{"compound": "Ga3Cu4TlCl16", "space_group": "C222, no. 21", "method": "hybrid DFT (HSE06)", "computed band-gap energy (incl. SOC) [eV]": 1.73}
{"compound": "TlEr3(C2O4)2(HPO3)4·8H2O", "space_group": "P1, no. 1", "method": "hybrid DFT (HSE06)", "remark": "4f levels left out", "computed band-gap energy (incl. SOC) [eV]": 4.37}